Computed values

bromellite (beryllium oxide), missing O atom, net spin 0 μB at charge 0 and 1 μB at charge -1
functional: DD-r2SCAN
remark: one charge is never the lowest (negative U); such values missed their lab check
Eem^vert (e⁻ capture, initial q = 0): 0.33 eV
vertical photoionization energy for electron emission from charge state -1: 3.63 eV
vertical photoluminescence energy for hole capture at charge -1: 8.08 eV
E_opt (vertical), hole photoionization to the valence band from charge 0: 11.38 eV